At the MACE-MPA-0 (machine-learned potential) level, ordered Hf0.5Zr0.5SiO4 in I-4m2 shows an energy of mixing ΔE_mix (reference states: ZrSiO4 and HfSiO4, both in space group I41/amd) of 0.475 meV per atom.